Calculated properties

compound & system & method & remark & result \\
\hline
gaseous Ga(MeCp) & name: (methylcyclopentadienyl)gallium & G0W0@ωB97X-D3(BJ)//ωB97X-D3(BJ) & not checked against measurements & binding energy of occupied level 8 counted down from the HOMO, degenerate levels counted once 14.6 eV; binding energy of occupied level 9 counted down from the HOMO, degenerate levels counted once 14.8 eV; binding energy of occupied level 10 counted down from the HOMO, degenerate levels counted once 16.7 eV; binding energy of occupied level 11 counted down from the HOMO, degenerate levels counted once 17.6 eV; binding energy of occupied level 12 counted down from the HOMO, degenerate levels counted once 18.0 eV; binding energy of occupied level 13 counted down from the HOMO, degenerate levels counted once 21.3 eV \\
gaseous GaMe(NMe3) & name: methyl(trimethylamine)gallium & G0W0@ωB97X-D3(BJ)//ωB97X-D3(BJ) & not checked against measurements & binding energy of occupied level 8 counted down from the HOMO, degenerate levels counted once 16.5 eV; binding energy of occupied level 9 counted down from the HOMO, degenerate levels counted once 16.8 eV; binding energy of occupied level 10 counted down from the HOMO, degenerate levels counted once 20.3 eV; binding energy of occupied level 11 counted down from the HOMO, degenerate levels counted once 21.0 eV; binding energy of occupied level 12 counted down from the HOMO, degenerate levels counted once 23.4 eV; binding energy of occupied level 13 counted down from the HOMO, degenerate levels counted once 23.5 eV \\
gaseous InCpCl2 & name: dichloro(cyclopentadienyl)indium & G0W0@ωB97X-D3(BJ)//ωB97X-D3(BJ) & not checked against measurements & binding energy of occupied level 8 counted down from the HOMO, degenerate levels counted once 15.2 eV; binding energy of occupied level 9 counted down from the HOMO, degenerate levels counted once 17.9 eV; binding energy of occupied level 10 counted down from the HOMO, degenerate levels counted once 18.5 eV; binding energy of occupied level 11 counted down from the HOMO, degenerate levels counted once 22.8 eV; binding energy of occupied level 12 counted down from the HOMO, degenerate levels counted once 23.7 eV; binding energy of occupied level 13 counted down from the HOMO, degenerate levels counted once 24.2 eV \\
gaseous TeH(SMe) & name: hydrido(methanethiolato)tellurium & G0W0@ωB97X-D3(BJ)//ωB97X-D3(BJ) & not checked against measurements & binding energy of occupied level 8 counted down from the HOMO, degenerate levels counted once 21.4 eV; binding energy of occupied level 9 counted down from the HOMO, degenerate levels counted once 24.4 eV \\
gaseous SnMe3(dmae) & name: (2-dimethylaminoethoxo)trimethyltin & G0W0@ωB97X-D3(BJ)//ωB97X-D3(BJ) & not checked against measurements & binding energy of occupied level 8 counted down from the HOMO, degenerate levels counted once 13.3 eV; binding energy of occupied level 9 counted down from the HOMO, degenerate levels counted once 13.5 eV; binding energy of occupied level 10 counted down from the HOMO, degenerate levels counted once 13.9 eV; binding energy of occupied level 11 counted down from the HOMO, degenerate levels counted once 14.2 eV; binding energy of occupied level 12 counted down from the HOMO, degenerate levels counted once 14.4 eV; binding energy of occupied level 13 counted down from the HOMO, degenerate levels counted once 14.7 eV \\
gaseous AlH2Et & name: ethyldihydridoaluminium & G0W0@ωB97X-D3(BJ)//ωB97X-D3(BJ) & not checked against measurements & binding energy of occupied level 8 counted down from the HOMO, degenerate levels counted once 20.2 eV; binding energy of occupied level 9 counted down from the HOMO, degenerate levels counted once 24.0 eV \\
gaseous GaCl2(Me-amd) & name: dichloro(N,N'-dimethylacetamidinato)gallium & G0W0@ωB97X-D3(BJ)//ωB97X-D3(BJ) & not checked against measurements & binding energy of occupied level 8 counted down from the HOMO, degenerate levels counted once 14.4 eV; binding energy of occupied level 9 counted down from the HOMO, degenerate levels counted once 14.4 eV; binding energy of occupied level 10 counted down from the HOMO, degenerate levels counted once 14.8 eV; binding energy of occupied level 11 counted down from the HOMO, degenerate levels counted once 15.1 eV; binding energy of occupied level 12 counted down from the HOMO, degenerate levels counted once 15.2 eV; binding energy of occupied level 13 counted down from the HOMO, degenerate levels counted once 15.4 eV \\
gaseous SnEt2Cl2 & name: dichlorodiethyltin & G0W0@ωB97X-D3(BJ)//ωB97X-D3(BJ) & not checked against measurements & binding energy of occupied level 8 counted down from the HOMO, degenerate levels counted once 13.2 eV; binding energy of occupied level 9 counted down from the HOMO, degenerate levels counted once 13.6 eV; binding energy of occupied level 10 counted down from the HOMO, degenerate levels counted once 14.3 eV; binding energy of occupied level 11 counted down from the HOMO, degenerate levels counted once 15.2 eV; binding energy of occupied level 12 counted down from the HOMO, degenerate levels counted once 15.8 eV; binding energy of occupied level 13 counted down from the HOMO, degenerate levels counted once 16.4 eV \\
gaseous InMe2(acac) & name: (acetylacetonato)dimethylindium & G0W0@ωB97X-D3(BJ)//ωB97X-D3(BJ) & not checked against measurements & binding energy of occupied level 8 counted down from the HOMO, degenerate levels counted once 13.5 eV; binding energy of occupied level 9 counted down from the HOMO, degenerate levels counted once 13.7 eV; binding energy of occupied level 10 counted down from the HOMO, degenerate levels counted once 14.3 eV; binding energy of occupied level 11 counted down from the HOMO, degenerate levels counted once 14.3 eV; binding energy of occupied level 12 counted down from the HOMO, degenerate levels counted once 14.7 eV; binding energy of occupied level 13 counted down from the HOMO, degenerate levels counted once 15.1 eV \\
gaseous SnCl3(acac) & name: (acetylacetonato)trichlorotin & G0W0@ωB97X-D3(BJ)//ωB97X-D3(BJ) & not checked against measurements & binding energy of occupied level 8 counted down from the HOMO, degenerate levels counted once 12.4 eV; binding energy of occupied level 9 counted down from the HOMO, degenerate levels counted once 12.8 eV; binding energy of occupied level 10 counted down from the HOMO, degenerate levels counted once 13.2 eV; binding energy of occupied level 11 counted down from the HOMO, degenerate levels counted once 13.6 eV; binding energy of occupied level 12 counted down from the HOMO, degenerate levels counted once 14.4 eV; binding energy of occupied level 13 counted down from the HOMO, degenerate levels counted once 14.7 eV \\
gaseous Al(OEt)3 & name: triethoxoaluminium & G0W0@ωB97X-D3(BJ)//ωB97X-D3(BJ) & not checked against measurements & binding energy of occupied level 8 counted down from the HOMO, degenerate levels counted once 15.8 eV; binding energy of occupied level 9 counted down from the HOMO, degenerate levels counted once 16.3 eV; binding energy of occupied level 10 counted down from the HOMO, degenerate levels counted once 16.7 eV; binding energy of occupied level 11 counted down from the HOMO, degenerate levels counted once 20.4 eV; binding energy of occupied level 12 counted down from the HOMO, degenerate levels counted once 23.9 eV; binding energy of occupied level 13 counted down from the HOMO, degenerate levels counted once 30.3 eV \\
gaseous GeMe3F & name: fluorotrimethylgermane & G0W0@ωB97X-D3(BJ)//ωB97X-D3(BJ) & not checked against measurements & binding energy of occupied level 8 counted down from the HOMO, degenerate levels counted once 22.5 eV; binding energy of occupied level 9 counted down from the HOMO, degenerate levels counted once 23.3 eV; binding energy of occupied level 10 counted down from the HOMO, degenerate levels counted once 35.0 eV \\
gaseous Ga(Me-amd) & name: (N,N'-dimethylacetamidinato)gallium & G0W0@ωB97X-D3(BJ)//ωB97X-D3(BJ) & not checked against measurements & binding energy of occupied level 8 counted down from the HOMO, degenerate levels counted once 14.4 eV; binding energy of occupied level 9 counted down from the HOMO, degenerate levels counted once 14.7 eV; binding energy of occupied level 10 counted down from the HOMO, degenerate levels counted once 15.6 eV; binding energy of occupied level 11 counted down from the HOMO, degenerate levels counted once 16.2 eV; binding energy of occupied level 12 counted down from the HOMO, degenerate levels counted once 16.3 eV; binding energy of occupied level 13 counted down from the HOMO, degenerate levels counted once 17.3 eV \\
gaseous In(NH2)(NHtBu)2 & name: amidobis(tert-butylamido)indium & G0W0@ωB97X-D3(BJ)//ωB97X-D3(BJ) & not checked against measurements & binding energy of occupied level 8 counted down from the HOMO, degenerate levels counted once 13.0 eV; binding energy of occupied level 9 counted down from the HOMO, degenerate levels counted once 13.0 eV; binding energy of occupied level 10 counted down from the HOMO, degenerate levels counted once 13.4 eV; binding energy of occupied level 11 counted down from the HOMO, degenerate levels counted once 13.8 eV; binding energy of occupied level 12 counted down from the HOMO, degenerate levels counted once 14.3 eV; binding energy of occupied level 13 counted down from the HOMO, degenerate levels counted once 15.1 eV \\